DFT results

We ran HSE06-D3(BJ) on r2SCAN+rVV10 geometries on a bilayer of PtSSe (Se-Pt-S from the bottom) on PtS2 in AbC CaB stacking (sites lettered from the bottom, anions in capitals, strained to a common lattice) (remark: not checked against measurements; sensitive to the layer spacing, which this method didn't relax) and found that its relative energy with respect to AbC AbC stacking is 177.63 meV per unit cell.
We ran HSE06 ΔSCF on r2SCAN+rVV10 geometries on a surface O atom (bonded to Si, and to Hf of the adsorbate; 3.2 Å below the adsorbate-free surface's top heavy atom) beside reacted Hf(OMe)4 (turned into C4H13HfO4 (with H from the slab, on O)) on amorphous SiO₂ (OSiMe3: 2.1 nm⁻², OH: 2.1 nm⁻²) (0.69 nm⁻² coverage) (remark: its lab check passed, but had no case like this; one small patch, and a learned potential made the glass; the surface is metastable, as it has a lower form; other products may be lower) and found that its O 1s binding energy (referenced to the vacuum level of the adsorbate-free surface, calibrated to one measured line) is 535.39 eV and its oxygen 1s core-electron binding energy shift (ΔCEBE) from the same level in the substrate is -2.15 eV.